Cu3Sc3SiSe8 (space group P-4), -1.2% biaxial strain in the (001) plane by GGA-PBEsol (remark: without LO-TO splitting) → top optical phonon 401 cm⁻¹